Simulation summary

When Mg2Ag3In (space group P-3m1) is calculated with SCAN+rVV10, the near-Fermi-level density of states (DOS, window half-width ≈ 0.2 eV) is 0.225 states/eV per atom.

We ran DFT-HSE06 on a (0001)-oriented surface of CrPd3Cu3 (space group P63/m, no. 176) (6.6 Å thick layer) (remark: not the ground state; doubtful: the cells may be in different spin or electronic states, so their differences needn't come from the stated change) and found that its near-Fermi-level density of states (DOS, window half-width ≈ 0.2 eV) is 0.254 states/eV per atom, its spin polarisation near the Fermi level is 31.94 % and its maximum local spin moment is 3.752 μ_B.